Simulation summary

[r²SCAN] A15 IrTi₃, ε = +2.25% along [110], all other strain components zero: ⟨dNN⟩ = 2.574 Å, shortest Ir–neighbor distance in the first coordination shell = 2.750 Å, d_max from Ir to its first coordination shell = 2.896 Å
[r²SCAN] mercury(II) telluride (HgTe) (F-43m, #216), -3% equibiaxial strain in (110), other strain components zero: ⟨dNN⟩ = 2.792 Å, shortest Te–neighbor distance in the first coordination shell = 2.792 Å, d_max from Te to its first coordination shell = 2.793 Å
[r²SCAN] calcium ruthenium nitride (CaRuN₃) (Cmcm, #63), in the unit cell of CaFeN₃: ⟨dNN⟩ = 1.692 Å, average Ru-site bond length (4 nearest neighbors) = 1.883 Å
[r²SCAN] CuAg5 (Cmmm), +3% biaxial strain in the (001) plane, other dimensions held: ⟨dNN⟩ = 2.859 Å, shortest Cu–neighbor distance in the first coordination shell = 2.854 Å, d_max from Cu to its first coordination shell = 2.899 Å
[r²SCAN] intermetallic La₂YNi₉ (R-3m, #166), shear strain of +2.25% between the [0001] and [1-100] directions: ⟨dNN⟩ = 2.536 Å, shortest Ni–neighbor distance in the first coordination shell = 2.399 Å, d_max from Ni to its first coordination shell = 2.631 Å
[r²SCAN] intermetallic Ti₂CuAl₄ (R-3m, #166), in the unit cell of Pt₂CuAl₄: ⟨dNN⟩ = 2.603 Å, average Ti-site bond length (11 nearest neighbors) = 2.791 Å
[PBEsol] GeSiO₄ (C222₁, #20), +1.5% equibiaxial strain in (010), other strain components zero: ⟨dNN⟩ = 1.649 Å, shortest O–neighbor distance in the first coordination shell = 1.630 Å, d_max from O to its first coordination shell = 1.743 Å
[r²SCAN] hafnium zirconium nitride (HfZr₂N) (Immm, #71), +1.5% equibiaxial strain in (001), other strain components zero: ⟨dNN⟩ = 2.250 Å, shortest Zr–neighbor distance in the first coordination shell = 2.283 Å, d_max from Zr to its first coordination shell = 2.283 Å
[r²SCAN] Mo3Pt4Co (Cmm2), on the lattice of Mo3Ru4Co: ⟨dNN⟩ = 2.616 Å, average Pt-site bond length (12 nearest neighbors) = 2.716 Å
[HSE06] indium gallium arsenide (InGa₆As₇) (R3m, #160), -2.4% equibiaxial strain in (0001), other strain components zero: ⟨dNN⟩ = 2.434 Å, shortest As–neighbor distance in the first coordination shell = 2.422 Å, d_max from As to its first coordination shell = 2.605 Å
[r²SCAN] cobalt platinum nickel silicide (CoPt₃Ni₂Si₃) (Imm2, #44), ε = +1.5% along [001], all other strain components zero: ⟨dNN⟩ = 2.356 Å, shortest Ni–neighbor distance in the first coordination shell = 2.250 Å, d_max from Ni to its first coordination shell = 2.872 Å
[rev-vdW-DF2] Sn₂VS₃Te₂Se (Cm, #8), in the unit cell of TaSn₂S₃Te₂Se: ⟨dNN⟩ = 2.589 Å, average V-site bond length (6 nearest neighbors) = 2.504 Å